[r2SCAN] BeCu₂SnTe₄ [I4̄], uniaxial strain ε = -2.4% along [100]: strain energy Es = 2.358 meV/atom, σ (uniaxial, tension positive) = -1.136 GPa